DFT-PBEsol run on Cu2ScAlO4 (C2/m) (remark: doubtful) finished: reciprocal of the direction-averaged inverse hole effective mass = 5.618 m_e
DFT (LDA) run on Sc2TaNbO8 (P2), +1.2% uniaxial strain along [100] finished: mean atomic volume = 11.2 Å3/atom
DFT-r2SCAN run on RbBaFeO3 (Cmce) finished: net magnetic moment μ = 0.00 μB/atom
HSEsol run on Cu2CdSnO4 (P-3m1) finished: largest single-site spin moment (m_max) = 0.214 μB
DFT-PBEsol run on MgCrPBr (Pmm2) finished: mean atomic volume = 24.4 Å3/atom
PBE+D3(BJ) run on InGaAsBi (Pmm2) (remark: doubtful) finished: density of states N(E) averaged over approximately EF ± 0.2 eV = 0.070 states/eV per atom
vdW-DF-cx run on InBNAs (P-6m2) finished: theoretical direct band gap = 0.769 eV
DFT-PBEsol run on TlCd (P4/mmm) finished: density of states N(E) averaged over approximately EF ± 0.4 eV = 0.419 states/eV per atom, direction-averaged Drude plasma frequency = 9.265 eV, intraband plasma frequency ωp (E ∥ ab) = 9.261 eV, intraband plasma frequency ωp (E ∥ c) = 9.275 eV, mean ρ0 × λ over crystal directions = 7.902 10⁻¹⁶ Ω m², in-plane ρ0 × λ (⊥ c) = 7.939 10⁻¹⁶ Ω m²